First-principles data

[r2SCAN+rVV10] monoclinic Sn2Te5 in C2/m, no. 12: hole density of states mass = 0.24 m_e, effective density of valence states at 300 K = 2.9e+18 per cm³, distance to the next valence band = 0.67 eV
[r2SCAN+U+rVV10] monoclinic Tl2FeBr2F2 in C2/m, no. 12: hole density of states mass = 17 m_e, effective density of valence states at 300 K = 1.8e+21 per cm³, distance to the next valence band of its spin = 0.20 eV
[r2SCAN+U+rVV10] orthorhombic VOCl (vanadium oxymonochloride) in Pmmn, no. 59: hole density of states mass = 13 m_e, effective density of valence states at 300 K = 1.2e+21 per cm³, distance to the next valence band of its spin = 0.00 eV
[r2SCAN+rVV10] monoclinic AgPbICl2 in P2_1/m, no. 11: hole density of states mass = 1.9 m_e, effective density of valence states at 300 K = 6.5e+19 per cm³, distance to the next valence band = 0.30 eV
[r2SCAN+rVV10] C2H2F3KO4S in P21/c: hole density of states mass = 17 m_e, effective density of valence states at 300 K = 1.7e+21 per cm³, distance to the next valence band = 0.00 eV
[r2SCAN+rVV10] monoclinic BiScBr6 in C2, no. 5: hole density of states mass = 4.4 m_e, effective density of valence states at 300 K = 2.3e+20 per cm³, distance to the next valence band = 0.19 eV
[r2SCAN+rVV10] triclinic ZrS2I2 in P-1, no. 2: hole density of states mass = 4.0 m_e, effective density of valence states at 300 K = 2e+20 per cm³, distance to the next valence band = 0.27 eV
[r2SCAN+rVV10] NaPSe4 in Ama2: hole density of states mass = 1.6 m_e, effective density of valence states at 300 K = 5.1e+19 per cm³, distance to the next valence band = 0.00 eV
[r2SCAN+U+rVV10] monoclinic UTiBr6 in C2/m, no. 12: hole density of states mass = 4.0 m_e, effective density of valence states at 300 K = 2e+20 per cm³, distance to the next valence band of its spin = 0.16 eV
[r2SCAN+rVV10] TlSbO2 in C2/c: hole density of states mass = 2.0 m_e, effective density of valence states at 300 K = 7e+19 per cm³, distance to the next valence band = 1.19 eV
[r2SCAN+rVV10] monoclinic Ti3Sn5S12 in Pm, no. 6: hole density of states mass = 1.2 m_e, effective density of valence states at 300 K = 3.3e+19 per cm³, distance to the next valence band = 0.25 eV
[r2SCAN+rVV10] orthorhombic Mo2SBr2 in Cmcm, no. 63: hole density of states mass = 2.0 m_e, effective density of valence states at 300 K = 7.1e+19 per cm³, distance to the next valence band = 0.46 eV
[r2SCAN+rVV10] monoclinic TeSe4 in Cc, no. 9: hole density of states mass = 3.0 m_e, effective density of valence states at 300 K = 1.3e+20 per cm³, distance to the next valence band = 0.35 eV
[r2SCAN+rVV10] C9H4N2O4Pb in P21/c: hole density of states mass = 9.2 m_e, effective density of valence states at 300 K = 7e+20 per cm³, distance to the next valence band = 0.00 eV
[r2SCAN+rVV10] C12H14Br2I4N2Pb in P21/c: hole density of states mass = 1.2 m_e, effective density of valence states at 300 K = 3.1e+19 per cm³, distance to the next valence band = 0.29 eV
[r2SCAN+rVV10] orthorhombic CaAu2SiTe4 in I222, no. 23: hole density of states mass = 1.2 m_e, effective density of valence states at 300 K = 3.2e+19 per cm³, distance to the next valence band = 0.29 eV
[r2SCAN+rVV10] Hg2BrF3 in C2/m: hole density of states mass = 8.3 m_e, effective density of valence states at 300 K = 6e+20 per cm³, distance to the next valence band = 0.01 eV
[r2SCAN+rVV10] Sn2P2O7 in C2/c: hole density of states mass = 0.78 m_e, effective density of valence states at 300 K = 1.7e+19 per cm³, distance to the next valence band = 0.14 eV
[r2SCAN+rVV10] orthorhombic KTl2PO4 in Pmn2_1, no. 31: hole density of states mass = 0.83 m_e, effective density of valence states at 300 K = 1.9e+19 per cm³, distance to the next valence band = 1.07 eV
[r2SCAN+rVV10] UH8C14O6 in C2/m: hole density of states mass = 4.3 m_e, effective density of valence states at 300 K = 2.2e+20 per cm³, distance to the next valence band = 0.41 eV
[r2SCAN+U+rVV10] monoclinic LiCoCl3 in P2_1/m, no. 11: hole density of states mass = 3.3 m_e, effective density of valence states at 300 K = 1.5e+20 per cm³, distance to the next valence band of its spin = 0.09 eV
[r2SCAN+rVV10] monoclinic AmBr2F in Cm, no. 8: hole density of states mass = 20 m_e, effective density of valence states at 300 K = 2.2e+21 per cm³, distance to the next valence band of its spin = 0.00 eV
[r2SCAN+rVV10] monoclinic C7H6N4NiS2 in P2_1/c, no. 14: hole density of states mass = 5.4 m_e, effective density of valence states at 300 K = 3.1e+20 per cm³, distance to the next valence band of its spin = 0.04 eV
[r2SCAN+rVV10] monoclinic CaMgBr4 in P2/m, no. 10: hole density of states mass = 2.0 m_e, effective density of valence states at 300 K = 7.1e+19 per cm³, distance to the next valence band = 0.16 eV